Within rVV10, C₈H₁₄O₄ (P1, #1) (at a pressure of 1.5 GPa) is found to have a lattice parameter a of 5.489 Å, a lattice constant b of 5.841 Å, a cell length c of 6.414 Å, a crystallographic density D_x of 1.492 g/cm^3, an average nearest-neighbor distance of 1.104 Å and a shortest bond length from C to its first coordination sphere of 1.095 Å.
HfGeO4 (Cmmm) (-3.6% biaxial strain in the (100) plane) was studied in HSE06, where its lattice parameter a equals 6.593 Å, its lattice constant b equals 6.377 Å, its cell length c equals 2.930 Å, its crystallographic density D_x equals 8.495 g/cm^3, its average nearest-neighbor distance equals 1.907 Å and its shortest bond length from O to its first coordination sphere equals 1.876 Å.